First-principles data

Within DD-RSH-CAM, a hafnium substitutional on aluminum (HfAl) in InAl3As4 (No. 215) (ordered phase of the alloy) (remark: a further charge may be stable; this method missed its lab check) is found to have a max. stable charge state q of 1 e and a minimum stable charge q_min of 0.00 e.